{"formula": "CdZnSeTe", "sg": "P3m1", "xc": "DFT (LDA)", "formation energy [eV per atom]": -0.41}
{"formula": "In2BP3", "sg": "I-4m2", "xc": "DFT (PBE)", "formation energy [eV per atom]": 0.04}
{"formula": "Nb3HfC4", "sg": "Pm-3m, #221", "xc": "DFT (PBEsol)", "formation energy [eV per atom]": -0.75}
{"formula": "Ag2CuAl", "sg": "P3m1", "xc": "DFT (PBE)", "formation energy [eV per atom]": -0.02}
{"formula": "Ga2Li3", "sg": "R-3m, #166", "xc": "DFT (PBEsol)", "formation energy [eV per atom]": -0.34}
{"formula": "AlWCO", "sg": "P3m1", "xc": "DFT (PBEsol)", "formation energy [eV per atom]": -0.68}
{"formula": "NbFeSb", "sg": "F-43m", "xc": "DFT (r2SCAN)", "formation energy [eV per atom]": -0.27}
{"formula": "dibarium nitride", "sg": "R-3m, #166", "xc": "PBEsol+D3(BJ)", "remark": "doubtful: it includes the strain energy of another functional's geometry", "formation energy [eV per atom]": -0.58}